Simulation summary

Formula & Space group & System & Method & Remark & Result & measured \\
\hline
cubic RhSi & P2$_{1}$3 & - & GGA-PBEsol & - & bulk modulus 247 GPa & - \\
WMo$_{3}$S$_{6}$Se$_{2}$ & Pm & - & DFT-LDA & doubtful & electron effective mass 0.67 electron masses & - \\
SnTiTe$_{4}$ & P$\bar{3}$m1 & under 6 GPa & rev-vdW-DF2 & - & lattice constant a 3.805 Å; lattice constant c 12.43 Å; density 7.216 g/cm³; mean distance to the nearest neighbour 2.824 Å; shortest distance from Te to its first shell of neighbours 2.746 Å; longest distance from Te to its first shell of neighbours 2.902 Å & - \\
Ca$_{6}$CoNiTi$_{2}$O$_{12}$ & R32 & - & DFT-LDA & - & largest spin moment on one atom 2.441 μB & - \\
Fe2GaO4 & Imma & -1% biaxial strain in the (100) plane & GGA-PBEsol & - & longest distance from O to its first shell of neighbours 2.035 Å; strain normal to the (100) plane 1.164 % & - \\
GeBiSbTe4 & R-3m & - & DFT-LDA & - & hole mass (harmonic mean over directions) 0.075 m_e & - \\
RuNiCuAl & P4mm & - & GGA-PBEsol & - & density of states within about 0.2 eV of the Fermi level 0.982 states/eV per atom; mean Fermi velocity 2.603 10⁵ m/s & - \\
w-BN & P63mc & - & HSE06@PBE & - & theoretical band gap 6.59 eV & BN (hexagonal, P63/mmc): band gap = 6.4 eV (approximate) \\
AgCoGaF6 & P321 & - & PBE+U & - & lattice constant a 9.197 Å; lattice constant c 4.927 Å & - \\
vacancy-ordered double perovskite Rb$_{2}$SnCl$_{6}$ & - & - & optB88-vdW & - & electron effective mass 0.44 electron masses & - \\
RuCoNi$_{2}$ & R$\bar{3}$m & - & PET-OMat-S (machine-learned potential) & - & formation energy 0.13 eV per atom & - \\
Al$_{2}$SeS & P$\bar{6}$m2 & +1.6% (0001) biaxial strain & PBE+D3(BJ) & - & static dielectric constant 8.3 & - \\
Ti$_{2}$PtNiSi$_{4}$ & Pm & +0.5% (010) biaxial strain & GGA-PBE & - & volume 14.6 Å³ per atom & - \\
Pb$_{3}$Si$_{5}$C$_{4}$Ge$_{4}$ & P3m1 & under 5 GPa & GGA-PBEsol & - & volume 17.6 Å³ per atom & - \\
InAlN2 & P3m1 & +1% biaxial strain in the (0001) plane & rSCAN & - & theoretical smallest direct gap 1.403 eV & Al0.5In0.5N (alloy, wurtzite, P63mc): optical gap = 2.56 eV (film, sputtered on sapphire, degenerate n-type 10^20-10^21 cm-3, Burstein-Moss shifted) \\
In$_{3}$GaSe$_{4}$ & I$\bar{4}$2m & +1% (001) biaxial strain & DFT-LDA & - & lowest optical phonon at the zone centre (negative if imaginary) -35.77 cm⁻¹ & - \\